Computed values

## 4H-SiC [P63mc], Mg on Si's site next to Mg on Si's site, on the hexagonal site of Si and the quasi-cubic site of Si, net spin 2 μB at charge 0 and 3 μB at charge -1, in a metastable form at charge -1
HISS results
remark: the spin is unsure; may be a broken-symmetry spin state; this method missed its lab check
ε(0/1−) − E_v: 1.01 eV
E_c − ε(0/1−): 2.67 eV